At the vdW-DF2 level, Li2HgSiSSe3 (P1, #1) (P1 order with 50% unlike pairs) (remark: doubtful: it includes the strain energy of another functional's geometry) shows an energy relative to the Cm ordering with 67% unlike pairs of 10.99 meV/atom.
According to GGA-PBEsol, Li2HgSiS3Se (Cm, #8) (Cm order with 50% unlike pairs) has an energy relative to the Cm ordering with 67% unlike pairs of 8.932 meV/atom.
At the GGA-PBEsol level, CuHg2GaSe3S (P1) shows an energy relative to the Cm ordering with 67% unlike pairs of -13.09 meV/atom.
At the HSE06+D3 level, TaNb2Se6H3 (Cc, #9) shows an energy relative to the Cm ordering with 67% unlike pairs of -0.010 meV/atom.
According to GGA-PBEsol, FeNb2S6 (Cm) (Cm order with 56% unlike pairs) (remark: doubtful: it includes the strain energy of another functional's geometry) has an energy relative to the Cm ordering with 67% unlike pairs of 35.98 meV/atom.
According to HISS+SOC, Ag2CdSnSTe3 (Cm) (Cm order with 50% unlike pairs) (remark: doubtful: it includes the strain energy of another functional's geometry) has an energy relative to the Cm ordering with 67% unlike pairs of 0.931 meV/atom.
At the PET-OMat-S+D3(BJ) (machine-learned potential) level, LiCd2GaSe3S (Cm, #8) (Cm order with 50% unlike pairs) shows an energy relative to the Cm ordering with 67% unlike pairs of 19.82 meV/atom.
According to PET-OMAD-S (machine-learned potential), MgAg2SiTeSe3 (P1, #1) has an energy relative to the Cm ordering with 67% unlike pairs of -10.97 meV/atom.